Computed values

Crystal & Space group & Case & Theory & Remark & Result \\
\hline
Ga8PAs7 & R3m & - & PBEsol & without LO-TO splitting & top optical phonon 359 cm⁻¹ \\
Zr2PdAl3 intermetallic & R-3m & - & PET-OMat-S (machine-learned potential) & - & shear modulus (Hill average) 74.10 GPa; Young's modulus (Hill average) 184.3 GPa; elastic constant C11 213.5 GPa; elastic constant C12 54.64 GPa; elastic constant C13 80.06 GPa; elastic constant C33 226.2 GPa \\
Al3B2As5 & Imm2 & +1.5% biaxial strain in the (100) plane & PBEsol & - & energy relative to the unstrained cell 5.637 meV/atom; mean in-plane stress, positive in tension 3.145 GPa \\
Ge4N8SiSn & Pm & - & HSE06 & - & shear modulus (Hill average) 78.58 GPa; Young's modulus (Hill average) 203.7 GPa; highest zone-centre vibration of the computed cell 983.3 cm⁻¹; energy of mixing from SnSi5N8 and SnGe5N8 in the Pm structure 21.38 meV/atom; Poisson's ratio (Hill average) 0.296; Vickers hardness (empirical estimate) 11.87 GPa \\
BaZrWO6 & P312 & - & PBEsol & - & energy of formation -2.90 eV per atom \\
Ru3AlNi2 & P3m1 & - & r²SCAN & doubtful: the cells may be in different spin or electronic states, so their differences needn't come from the stated change & density of states within about 0.2 eV of the Fermi level 0.783 states/eV per atom \\
NbSbSi & P4/nmm & - & PBEsol & - & elastic constant C33 276.6 GPa; elastic constant C44 114.8 GPa; Poisson's ratio (Hill average) 0.202; longitudinal speed of sound in a polycrystal 6.246 km/s; transverse speed of sound in a polycrystal 3.816 km/s; elastic Debye temperature 479.7 K \\
Sn4Se2STe & Cmmm & on the lattice of Pb4Se2STe & LDA & - & lowest optical phonon at the zone centre (negative if imaginary) -61.46 cm⁻¹ \\